Relaxed structures from a DFT study of C on Sb's site at the Ga core of the 90° Shockley partial in GaSb (F-43m)

They can include metastable forms and reference structures, such as a clean host or a free molecule. Learned potentials proposed many of the starting structures, and made any amorphous part.

The defect in the dipole's cell (CGa288Sb287, charge +1), relaxed in r2SCAN:
576
Lattice="21.2393 -21.3152 0.0118 23.7565 21.3152 -0.032 0 0 17.3492" pbc="T T T"
Ga 19.489 -13.744 0.007
Sb 11.882 -11.093 0.016
Sb 19.447 -11.082 0.009
Ga 21.958 -10.205 0.006
Sb 29.433 -7.573 0.002
Sb 21.986 -7.545 0.014
Ga 24.495 -6.66 0.008
Ga 31.92 -6.701 0.022
Ga 9.325 -6.601 0.012
Ga 16.983 -6.637 0.005
Sb 31.965 -4.05 0.02
Sb 17.099 -3.975 0.003
Sb 24.608 -3.999 0.011
Sb 9.247 -3.921 0.006
Ga 4.152 -3.106 0.006
Ga 19.652 -3.104 0.011
Ga 27.12 -3.107 0.001
Sb 19.986 -0.457 0.011
Sb 3.83 -0.443 0.039
Ga 8.659 0.543 0.042
Ga 22.506 0.454 -0.01
Sb 22.835 3.101 0.005
Sb 38.357 3.069 -0.002
Ga 25.364 4.006 0.002
Ga 40.854 4.027 -0.02
Sb 33.096 6.603 0.02
Sb 18.049 6.676 0.012
Sb 25.496 6.665 0
Ga 28.02 7.548 0.001
Ga 35.627 7.524 -0.011
Ga 20.536 7.556 0.001
Sb 13.131 10.197 -0.01
Sb 20.567 10.204 0.002
Sb 28.067 10.215 -0.005
Ga 15.614 11.05 0.029
Ga 23.055 11.103 -0.01
Ga 30.586 11.105 0.007
Sb 23.022 13.761 -0.015
Sb 30.571 13.782 -0.011
Ga 18.056 14.577 -0.016
Ga 25.515 14.654 -0.02
Ga 20.403 18.186 -0.025
Ga 33.07 3.908 0.067
Sb 15.587 13.686 0.069
Ga 34.465 -3.26 0.189
Ga 14.933 0.689 0.404
Sb 34.983 -0.679 0.693
Ga 12.687 0.695 1.498
Sb 37.624 -0.653 1.91
Sb 11.875 3.202 1.907
Sb 13.234 -3.832 2.014
Sb 28.219 -14.619 2.134
Sb 30.655 -11.147 2.124
Ga 13.173 -6.529 2.099
Sb 31.095 -0.499 2.127
Ga 26.267 0.451 2.101
Ga 42.53 0.48 2.114
Sb 4.681 3.112 2.12
Ga 7.133 4.068 2.063
Ga 14.291 4.149 2.128
Ga 9.467 7.526 2.054
Sb 21.657 17.293 2.14
Ga 24.125 18.198 2.133
Sb 23.801 20.86 2.117
Sb 18.402 -18.184 2.166
Ga 20.895 -17.288 2.166
Sb 20.764 -14.636 2.167
Ga 15.66 -13.785 2.176
Ga 23.259 -13.754 2.162
Sb 15.651 -11.094 2.172
Sb 23.208 -11.1 2.169
Ga 33.134 -10.283 2.164
Ga 10.622 -10.161 2.188
Ga 18.178 -10.2 2.181
Ga 25.7 -10.21 2.167
Sb 33.116 -7.659 2.17
Sb 25.719 -7.558 2.174
Sb 10.64 -7.459 2.177
Sb 18.21 -7.527 2.193
Ga 20.741 -6.656 2.185
Ga 28.214 -6.682 2.169
Sb 5.468 -3.964 2.18
Sb 20.86 -3.992 2.195
Sb 28.301 -4.025 2.171
Ga 38.003 -3.268 2.163
Ga 30.794 -3.158 2.192
Ga 23.39 -3.098 2.178
Ga 7.975 -3.009 2.21
Ga 15.866 -3.035 2.158
Sb 23.712 -0.447 2.161
Ga 5.12 0.467 2.204
Ga 18.906 0.455 2.223
Sb 19.085 3.11 2.153
Sb 26.623 3.099 2.158
Ga 36.938 3.864 2.162
Ga 21.596 3.999 2.161
Ga 29.196 3.963 2.162
Sb 29.291 6.639 2.161
Sb 36.887 6.574 2.151
Sb 21.753 6.653 2.169
Sb 14.356 6.761 2.164
Ga 31.837 7.503 2.201
Ga 16.845 7.566 2.182
Ga 24.253 7.558 2.166
Sb 16.859 10.197 2.192
Sb 24.301 10.219 2.162
Sb 31.868 10.201 2.173
Ga 19.333 11.09 2.172
Ga 26.807 11.114 2.159
Sb 19.294 13.736 2.167
Sb 26.791 13.779 2.152
Ga 21.767 14.639 2.155
Ga 29.299 14.684 2.158
Ga 35.591 -6.814 2.277
Sb 16.423 -0.426 2.274
Sb 34.287 3.01 2.29
Sb 35.56 -4.182 2.376
Sb 7.719 -0.341 2.353
Ga 33.543 0.444 2.611
Sb 12.694 -0.381 3.96
Ga 12.077 -2.974 4.244
Sb 41.236 -0.458 4.219
Ga 29.858 0.443 4.248
Ga 38.659 0.458 4.187
Ga 10.695 4.121 4.173
Sb 10.676 6.74 4.249
Sb 22.17 -18.195 4.321
Ga 24.656 -17.301 4.307
Sb 24.503 -14.655 4.327
Sb 16.976 -14.637 4.34
Ga 19.492 -13.754 4.336
Ga 26.98 -13.768 4.321
Sb 11.882 -11.103 4.349
Sb 19.451 -11.092 4.344
Sb 26.922 -11.126 4.329
Ga 29.413 -10.285 4.303
Ga 21.963 -10.214 4.342
Ga 14.391 -10.144 4.33
Sb 21.988 -7.554 4.348
Sb 29.393 -7.647 4.327
Sb 14.407 -7.447 4.312
Ga 31.885 -6.851 4.338
Ga 24.494 -6.664 4.344
Ga 9.384 -6.5 4.349
Sb 31.88 -4.235 4.334
Sb 24.603 -4.006 4.344
Sb 9.412 -3.787 4.345
Ga 4.118 -3.112 4.33
Ga 27.111 -3.121 4.34
Sb 3.772 -0.452 4.297
Sb 27.369 -0.463 4.315
Ga 1.262 0.466 4.293
Sb 15.426 3.107 4.281
Sb 22.833 3.105 4.33
Sb 38.331 3.103 4.312
Sb 8.236 3.233 4.298
Ga 17.91 3.989 4.344
Ga 25.368 4 4.323
Ga 40.857 4.017 4.3
Sb 18.034 6.641 4.347
Sb 25.506 6.665 4.328
Ga 20.522 7.533 4.338
Ga 35.627 7.51 4.33
Ga 13.148 7.604 4.334
Ga 28.03 7.556 4.324
Sb 13.128 10.226 4.343
Sb 20.562 10.185 4.335
Sb 28.084 10.23 4.322
Ga 23.047 11.092 4.332
Ga 30.607 11.139 4.33
Sb 23.013 13.749 4.324
Sb 30.619 13.829 4.319
Ga 18.058 14.6 4.344
Ga 25.503 14.642 4.316
Sb 25.39 17.299 4.303
Ga 20.412 18.205 4.302
Ga 16.957 -6.6 4.363
Sb 39.22 -4.067 4.355
Sb 17.044 -3.928 4.381
Ga 19.618 -3.08 4.362
Sb 19.982 -0.435 4.446
Ga 15.178 0.438 4.431
Ga 22.53 0.454 4.373
Sb 30.422 3.06 4.361
Sb 33.089 6.593 4.402
Ga 15.627 11.037 4.369
Sb 15.608 13.663 4.408
Ga 34.289 -3.289 4.542
Ga 33.049 3.895 4.465
Ga 8.826 0.669 4.646
Sb 33.795 -0.695 5.068
Ga 11.078 0.675 5.734
Sb 31.143 -0.674 6.265
Sb 37.67 -0.5 6.421
Ga 42.489 0.464 6.394
Sb 11.823 3.164 6.374
Ga 9.445 7.572 6.441
Sb 23.792 20.87 6.418
Sb 18.391 -18.193 6.499
Ga 20.899 -17.3 6.499
Sb 20.756 -14.645 6.507
Sb 28.205 -14.61 6.51
Ga 23.255 -13.769 6.503
Ga 15.705 -13.723 6.509
Sb 23.204 -11.114 6.511
Sb 30.646 -11.111 6.489
Sb 15.669 -11.046 6.503
Ga 33.129 -10.251 6.524
Ga 10.619 -10.17 6.516
Ga 18.197 -10.186 6.511
Ga 25.698 -10.231 6.504
Sb 25.705 -7.582 6.512
Sb 33.115 -7.626 6.534
Sb 10.632 -7.472 6.513
Sb 18.224 -7.523 6.517
Ga 20.751 -6.651 6.517
Ga 28.206 -6.745 6.509
Ga 13.164 -6.541 6.506
Sb 28.258 -4.094 6.511
Sb 5.425 -4.009 6.489
Sb 20.867 -3.993 6.521
Sb 13.209 -3.85 6.506
Ga 30.741 -3.277 6.484
Ga 37.965 -3.165 6.504
Ga 7.915 -3.054 6.483
Ga 23.397 -3.101 6.515
Sb 23.728 -0.451 6.539
Sb 7.329 -0.438 6.525
Ga 4.855 0.46 6.508
Ga 26.241 0.471 6.507
Sb 4.616 3.118 6.487
Sb 19.11 3.095 6.52
Sb 26.588 3.116 6.509
Ga 14.308 4.013 6.468
Ga 21.621 3.986 6.508
Ga 29.147 4 6.498
Ga 37.045 3.994 6.519
Ga 7.057 4.077 6.49
Sb 21.75 6.647 6.507
Sb 14.336 6.66 6.49
Sb 29.271 6.664 6.504
Sb 36.954 6.663 6.496
Ga 16.821 7.53 6.517
Ga 24.253 7.542 6.499
Ga 31.811 7.539 6.537
Sb 16.846 10.17 6.536
Sb 24.298 10.202 6.497
Sb 31.856 10.221 6.508
Ga 19.328 11.06 6.504
Ga 26.802 11.09 6.492
Sb 19.3 13.705 6.497
Sb 26.772 13.753 6.483
Ga 21.763 14.642 6.489
Ga 29.276 14.645 6.479
Sb 21.656 17.301 6.476
Ga 24.125 18.207 6.468
Ga 35.6 -6.8 6.582
Sb 35.57 -4.169 6.648
Ga 15.806 -2.999 6.573
Ga 18.67 0.456 6.61
Sb 34.522 3.065 6.631
Sb 16.07 -0.343 6.78
Ga 35.241 0.491 6.939
Sb 11.071 -0.374 8.246
Ga 30.127 0.446 8.547
Ga 38.908 0.439 8.542
Sb 39.21 -4.098 8.649
Ga 11.708 -2.971 8.575
Sb 27.542 -0.466 8.601
Sb 41.393 -0.462 8.607
Ga 8.588 0.462 8.639
Sb 8.288 3.123 8.633
Sb 30.462 3.089 8.635
Ga 40.859 4.026 8.649
Ga 10.704 4.1 8.605
Sb 10.665 6.718 8.617
Sb 25.396 17.303 8.64
Ga 20.405 18.187 8.647
Sb 22.156 -18.198 8.679
Ga 24.641 -17.302 8.682
Sb 24.506 -14.65 8.678
Sb 16.981 -14.628 8.677
Ga 19.494 -13.745 8.679
Ga 26.977 -13.73 8.675
Sb 11.881 -11.091 8.69
Sb 19.449 -11.083 8.683
Sb 26.937 -11.09 8.681
Ga 29.44 -10.254 8.683
Ga 14.396 -10.16 8.682
Ga 21.961 -10.206 8.679
Sb 29.441 -7.599 8.686
Sb 14.426 -7.47 8.673
Sb 21.987 -7.546 8.687
Ga 24.497 -6.662 8.682
Ga 31.923 -6.707 8.696
Ga 9.3 -6.627 8.678
Ga 16.975 -6.63 8.692
Sb 31.967 -4.056 8.694
Sb 9.216 -3.96 8.664
Sb 17.084 -3.969 8.699
Sb 24.609 -4.001 8.684
Ga 4.133 -3.12 8.666
Ga 19.639 -3.099 8.698
Ga 27.122 -3.111 8.672
Sb 3.716 -0.465 8.688
Sb 19.966 -0.45 8.726
Ga 1.192 0.454 8.667
Ga 22.49 0.455 8.687
Sb 22.816 3.102 8.696
Sb 38.361 3.068 8.669
Sb 15.501 3.237 8.686
Ga 33.068 3.909 8.739
Ga 25.35 4.003 8.684
Ga 17.981 4.056 8.691
Sb 33.095 6.604 8.693
Sb 18.06 6.689 8.689
Sb 25.488 6.66 8.677
Ga 28.013 7.54 8.676
Ga 35.627 7.526 8.663
Ga 13.149 7.562 8.658
Ga 20.544 7.562 8.678
Sb 13.133 10.187 8.662
Sb 20.571 10.208 8.678
Sb 28.057 10.204 8.669
Ga 15.615 11.051 8.704
Ga 23.057 11.102 8.665
Ga 30.576 11.089 8.679
Sb 15.587 13.686 8.744
Sb 23.017 13.758 8.659
Sb 30.552 13.76 8.657
Ga 18.058 14.577 8.658
Ga 25.507 14.645 8.651
Ga 34.468 -3.263 8.863
Ga 14.935 0.681 9.052
Sb 34.988 -0.681 9.366
Ga 12.639 0.782 10.044
Sb 37.629 -0.655 10.583
Sb 18.398 -18.187 10.84
Ga 20.888 -17.289 10.84
Sb 20.762 -14.637 10.844
Sb 28.214 -14.631 10.836
Ga 15.66 -13.787 10.847
Ga 23.255 -13.753 10.842
Sb 15.652 -11.096 10.845
Sb 23.208 -11.1 10.845
Ga 33.134 -10.29 10.84
Ga 25.7 -10.21 10.848
Sb 33.115 -7.665 10.844
Sb 25.721 -7.558 10.849
Sb 10.633 -7.459 10.845
Ga 28.217 -6.684 10.84
Ga 13.151 -6.475 10.808
Sb 5.421 -4.009 10.85
Sb 28.304 -4.027 10.842
Sb 13.18 -3.753 10.75
Ga 38.005 -3.271 10.838
Ga 15.831 -3.025 10.849
Sb 7.498 -0.462 10.843
Sb 31.1 -0.5 10.797
Sb 23.715 -0.449 10.841
Ga 4.943 0.459 10.845
Ga 26.269 0.452 10.775
Ga 42.513 0.475 10.801
Sb 4.663 3.116 10.849
Sb 26.623 3.099 10.832
Sb 11.875 3.223 10.824
Ga 36.939 3.863 10.833
Ga 29.197 3.963 10.836
Ga 7.126 4.052 10.812
Ga 14.301 4.17 10.822
Sb 29.29 6.638 10.835
Sb 36.887 6.574 10.824
Ga 9.469 7.501 10.832
Ga 24.247 7.549 10.845
Sb 24.292 10.208 10.84
Sb 31.867 10.199 10.846
Ga 19.333 11.09 10.848
Ga 26.797 11.097 10.835
Sb 19.291 13.735 10.843
Sb 26.769 13.758 10.826
Ga 21.764 14.636 10.831
Ga 29.276 14.645 10.827
Sb 21.651 17.289 10.816
Ga 24.118 18.193 10.808
Sb 23.778 20.854 10.812
Sb 30.657 -11.166 10.854
Ga 10.622 -10.162 10.861
Ga 18.179 -10.203 10.855
Sb 18.212 -7.53 10.869
Ga 20.742 -6.658 10.859
Sb 20.862 -3.995 10.869
Ga 30.797 -3.158 10.864
Ga 7.934 -3.118 10.876
Ga 23.391 -3.099 10.851
Ga 18.839 0.46 10.93
Sb 19.076 3.111 10.895
Ga 21.592 3.994 10.871
Sb 21.746 6.648 10.851
Sb 14.354 6.776 10.862
Ga 31.837 7.502 10.875
Ga 16.847 7.571 10.858
Sb 16.858 10.2 10.869
Ga 35.59 -6.818 10.954
Sb 16.325 -0.41 10.999
Sb 34.288 3.011 10.961
Sb 35.562 -4.186 11.052
Ga 33.548 0.445 11.283
Sb 12.367 -0.148 12.698
Sb 41.229 -0.462 12.907
Ga 29.866 0.444 12.918
Ga 38.653 0.455 12.867
Sb 22.142 -18.202 13.007
Ga 24.615 -17.299 13.005
Sb 24.494 -14.653 13.011
Sb 16.974 -14.643 13.011
Ga 19.487 -13.756 13.011
Ga 26.974 -13.77 13.014
Sb 11.881 -11.103 13.023
Sb 19.451 -11.096 13.016
Sb 26.918 -11.126 13.011
Ga 29.403 -10.266 12.998
Ga 21.961 -10.215 13.015
Ga 14.391 -10.148 13.002
Sb 21.991 -7.557 13.019
Sb 29.388 -7.633 13.007
Sb 14.409 -7.448 12.982
Ga 31.884 -6.85 13.012
Ga 24.495 -6.663 13.015
Ga 16.96 -6.602 13.036
Ga 9.376 -6.528 13.018
Sb 31.881 -4.234 13.008
Sb 39.217 -4.072 13.033
Sb 24.608 -4.007 13.014
Sb 17.044 -3.931 13.049
Sb 9.393 -3.814 13.016
Ga 4.107 -3.137 13.011
Ga 19.619 -3.086 13.034
Ga 27.114 -3.117 13.007
Ga 11.999 -2.835 12.984
Sb 3.75 -0.477 13.002
Sb 27.378 -0.461 12.984
Ga 22.521 0.45 13.048
Ga 1.241 0.46 12.99
Sb 22.845 3.1 13.019
Sb 30.428 3.061 13.033
Sb 38.325 3.101 12.986
Sb 15.306 3.155 13.042
Sb 8.398 3.284 13.04
Ga 25.377 3.998 13.004
Ga 40.85 4.012 12.971
Sb 10.709 6.612 13.01
Sb 18.018 6.638 13.029
Sb 25.506 6.662 13.005
Ga 20.511 7.526 13.018
Ga 35.628 7.509 13.004
Ga 13.134 7.609 13.04
Ga 28.031 7.552 13
Sb 13.119 10.227 13.022
Sb 20.552 10.178 13.012
Sb 28.081 10.225 12.998
Ga 15.621 11.028 13.049
Ga 23.039 11.085 13.01
Ga 30.605 11.13 13.006
Sb 23.006 13.742 13.001
Sb 30.608 13.819 12.992
Ga 18.054 14.595 13.022
Ga 25.496 14.631 12.994
Sb 25.378 17.288 12.981
Ga 20.409 18.2 12.981
Sb 19.965 -0.44 13.123
Ga 15.01 0.499 13.113
Ga 8.205 0.701 13.058
Ga 33.053 3.896 13.137
Ga 17.834 3.989 13.067
Sb 33.09 6.594 13.076
Sb 15.604 13.656 13.086
Ga 34.29 -3.288 13.217
Ga 11.009 3.954 13.354
Sb 33.797 -0.694 13.74
Sb 31.146 -0.672 14.939
Ga 11.827 1.319 14.927
Sb 13.224 -3.847 15.142
Sb 37.665 -0.501 15.1
Ga 42.49 0.463 15.082
C 11.895 3.303 15.084
Ga 13.85 3.938 15.142
Ga 9.471 7.575 15.136
Sb 23.798 20.864 15.12
Sb 18.373 -18.196 15.177
Ga 20.873 -17.301 15.177
Sb 20.747 -14.646 15.184
Sb 28.226 -14.623 15.18
Ga 23.243 -13.766 15.183
Ga 15.705 -13.733 15.179
Sb 15.674 -11.06 15.167
Sb 23.197 -11.111 15.186
Sb 30.644 -11.108 15.165
Ga 10.621 -10.17 15.193
Ga 18.198 -10.192 15.183
Ga 25.688 -10.224 15.177
Ga 33.125 -10.243 15.203
Sb 25.701 -7.576 15.186
Sb 33.112 -7.62 15.209
Sb 10.632 -7.47 15.189
Sb 18.231 -7.53 15.185
Ga 20.757 -6.657 15.187
Ga 28.197 -6.722 15.18
Ga 13.163 -6.547 15.168
Sb 28.254 -4.077 15.184
Sb 5.422 -4.013 15.174
Sb 20.876 -4 15.187
Ga 30.742 -3.274 15.157
Ga 37.963 -3.166 15.18
Ga 7.931 -3.118 15.155
Ga 23.404 -3.105 15.185
Ga 15.815 -2.987 15.235
Sb 23.742 -0.457 15.2
Ga 4.927 0.458 15.161
Ga 26.251 0.471 15.174
Sb 4.612 3.111 15.157
Sb 19.096 3.089 15.195
Sb 26.605 3.115 15.183
Ga 7.052 4.049 15.189
Ga 21.613 3.985 15.183
Ga 29.158 4 15.173
Ga 37.043 3.993 15.194
Sb 14.287 6.599 15.173
Sb 21.748 6.644 15.183
Sb 29.276 6.665 15.179
Sb 36.953 6.662 15.171
Ga 16.78 7.483 15.197
Ga 24.253 7.541 15.174
Ga 31.814 7.54 15.213
Sb 16.823 10.136 15.213
Sb 24.298 10.202 15.173
Sb 31.858 10.223 15.185
Ga 19.307 11.039 15.18
Ga 26.804 11.09 15.168
Sb 19.291 13.69 15.174
Sb 26.775 13.754 15.16
Ga 21.755 14.633 15.167
Ga 29.282 14.641 15.159
Sb 21.652 17.294 15.155
Ga 24.123 18.2 15.151
Ga 35.599 -6.799 15.258
Sb 35.568 -4.169 15.324
Sb 7.462 -0.469 15.258
Ga 18.63 0.453 15.271
Sb 34.521 3.065 15.307
Sb 16.007 -0.328 15.434
Ga 35.237 0.492 15.616
Ga 10.977 3.958 16.814
Sb 11.15 -0.31 16.974
Ga 11.763 -2.973 17.201
Ga 30.129 0.446 17.222
Ga 38.902 0.441 17.219
Sb 8.442 3.186 17.249
Sb 10.709 6.609 17.237
Sb 22.143 -18.204 17.344
Ga 24.62 -17.309 17.346
Sb 24.506 -14.653 17.344
Ga 26.976 -13.73 17.332
Sb 26.933 -11.087 17.344
Ga 14.404 -10.182 17.342
Ga 29.425 -10.219 17.334
Sb 14.441 -7.5 17.318
Sb 39.209 -4.098 17.324
Sb 27.543 -0.464 17.277
Sb 41.386 -0.463 17.286
Ga 1.266 0.455 17.338
Sb 30.465 3.089 17.313
Sb 15.383 3.248 17.27
Ga 17.892 4.046 17.322
Ga 13.138 7.579 17.319
Sb 25.412 17.314 17.317
Sb 16.977 -14.628 17.354
